- Pt4Si in Cmmm: r2SCAN net moment 0.00 μB per atom
- TlNi3S3 in R-3: r2SCAN net moment 0.00 μB per atom
- V5Te4 in C2/m: r2SCAN+rVV10 net moment 0.31 μB per atom
- Nb6InBi in Pm-3: r2SCAN+rVV10 net moment 0.09 μB per atom
- MgBe7Ge8As4P12 in P1: r2SCANh net moment 0.00 μB per atom
- ordered Hf0.5Zr1.5S3 in C2/m: r2SCAN+rVV10 net moment 0.00 μB per atom
- Tl5Ag4Te4 in I4/m: r2SCAN net moment 0.00 μB per atom
- Nb3W in Fm-3m: r2SCAN net moment 0.00 μB per atom